Computed values

Sc₃AsTe(100) in P2₁/m (6.4 Å film) was studied in PBEsol, where its computed band gap Eg equals 0.00 eV.

The (11-20) surface of CaZn in R-3m (10.9 Å film) was studied in LDA, where its computed band gap Eg equals 0.00 eV.